Computed values

With PBEsol + defect scattering theory, we obtain for calcium disilicide (CaSi2) (#166) (remark: not checked against measurements) a ρ0 per at.% excess Ca (dilute limit, Si vacancy, Wyckoff position 6c, nearest neighbour Si at 2.38 Å) of 200 μΩ cm.